First-principles data

KNa2FeO3 in Pnma was studied in r²SCAN+U, where its Na quadrupolar coupling magnitude equals 3.06 MHz, its position of the highest-frequency peak in the sodium NQR spectrum equals 1.59 MHz, its electric field gradient V_zz at Fe equals -6.89 ×10²¹ V/m² and its Fe quadrupolar asymmetry parameter η_Q equals 0.10.
Within r²SCAN, Sc3Mg3Pt2Au in P-62m, No. 189 is found to have a Mg quadrupolar coupling magnitude of 2.22 MHz and a position of the highest-frequency peak in the magnesium NQR spectrum of 0.654 MHz.
Within r²SCAN, CaMnTi2N4 in Cmcm, No. 63 is found to have a Mn quadrupolar coupling magnitude of 12.7 MHz, a position of the highest-frequency peak in the manganese NQR spectrum of 3.52 MHz, an electric field gradient V_zz at Ti of 1.98 ×10²¹ V/m², a Ti quadrupolar asymmetry parameter η_Q of 0.84, a Ti quadrupolar coupling magnitude of 11.8 MHz and a position of the highest-frequency peak in the titanium NQR spectrum of 2.34 MHz.
Within r²SCAN, SrCrN2 in Cmce is found to have a Cr quadrupolar coupling magnitude of 11.7 MHz and a position of the highest-frequency peak in the chromium NQR spectrum of 6.06 MHz.
CrNiRu3 in P21/m, No. 11 was studied in r²SCAN, where its Ni quadrupolar coupling magnitude equals 2.95 MHz and its position of the highest-frequency peak in the nickel NQR spectrum equals 1.56 MHz.
Within r²SCAN, Ba2Au3ZnIn4 in P-4m2 is found to have a Zn quadrupolar coupling magnitude of 6.50 MHz and a position of the highest-frequency peak in the zinc NQR spectrum of 1.95 MHz.
cesium peroxodisulfate in P21/c, No. 14 was studied in r²SCAN, where its S quadrupolar coupling magnitude equals 13.0 MHz and its position of the highest-frequency peak in the sulfur NQR spectrum equals 6.49 MHz.
Within r²SCAN, Sr2Zn3InSn4 in P-4m2, No. 115 is found to have an In quadrupolar coupling magnitude of 130 MHz and a position of the highest-frequency peak in the indium NQR spectrum of 21.7 MHz.
Cs2ReOCl5 in I4mm, No. 107 was studied in r²SCAN+rVV10, where its Re quadrupolar coupling magnitude equals 1289 MHz, its position of the highest-frequency peak in the rhenium NQR spectrum equals 387 MHz, its electric field gradient V_zz at O equals -6.35 ×10²¹ V/m², its O quadrupolar asymmetry parameter η_Q equals 0.00, its O quadrupolar coupling magnitude equals 3.93 MHz and its position of the highest-frequency peak in the oxygen NQR spectrum equals 1.18 MHz.
Within r²SCAN+rVV10, CsRbSnSe2S in C2/m is found to have a Rb quadrupolar coupling magnitude of 5.25 MHz, a position of the highest-frequency peak in the rubidium NQR spectrum of 2.65 MHz, an electric field gradient V_zz at Sn of -12.9 ×10²¹ V/m², a Sn quadrupolar asymmetry parameter η_Q of 0.90, an electric field gradient V_zz at S of -12.8 ×10²¹ V/m² and a S quadrupolar asymmetry parameter η_Q of 0.45.
LaMg2Pd4Zn in R-3m, No. 166 was studied in r²SCAN, where its Mg quadrupolar coupling magnitude equals 5.39 MHz, its position of the highest-frequency peak in the magnesium NQR spectrum equals 1.62 MHz, its electric field gradient V_zz at Zn equals -0.41 ×10²¹ V/m², its Zn quadrupolar asymmetry parameter η_Q equals 0.00, its Zn quadrupolar coupling magnitude equals 1.21 MHz and its position of the highest-frequency peak in the zinc NQR spectrum equals 0.363 MHz.
Sr4Fe3MoO12 in P4/mmm, No. 123 was studied in r²SCAN+U, where its Mo quadrupolar coupling magnitude equals 0.504 MHz and its position of the highest-frequency peak in the molybdenum NQR spectrum equals 0.151 MHz.
salesite (copper(II) hydroxide iodate) was studied in r²SCAN+rVV10, where its H quadrupolar coupling magnitude equals 0.234 MHz, its position of the highest-frequency peak in the hydrogen NQR spectrum equals 0.179 MHz, its electric field gradient V_zz at I equals -53.9 ×10²¹ V/m², its I quadrupolar asymmetry parameter η_Q equals 0.16, its I quadrupolar coupling magnitude equals 897 MHz and its position of the highest-frequency peak in the iodine NQR spectrum equals 268 MHz.
LaFeNi in Imma was studied in r²SCAN, where its Ni quadrupolar coupling magnitude equals 9.89 MHz, its position of the highest-frequency peak in the nickel NQR spectrum equals 4.95 MHz, its electric field gradient V_zz at Fe equals -6.54 ×10²¹ V/m² and its Fe quadrupolar asymmetry parameter η_Q equals 0.43.
Within r²SCAN+rVV10, NaEu4S5 in I4/m is found to have a Eu quadrupolar coupling magnitude of 20.9 MHz and a position of the highest-frequency peak in the europium NQR spectrum of 6.25 MHz.
Within r²SCAN, Ca3AgAl3Si2 in P-62m is found to have an Al quadrupolar coupling magnitude of 4.32 MHz, a position of the highest-frequency peak in the aluminum NQR spectrum of 1.29 MHz, an electric field gradient V_zz at Si of -4.55 ×10²¹ V/m² and a Si quadrupolar asymmetry parameter η_Q of 0.00.